Calculated properties

| Compound | Space group | System | Functional | Remark | N(E) within ~0.2 eV of EF [states/eV per atom] |
|---|---|---|---|---|---|
| Nb2O6PbSr (100) surface | #121 | 5.7 Å slab | DFT-PBE | doubtful: the average over energy may be far from the value at the Fermi level itself, and can even change the other way | 0.308 |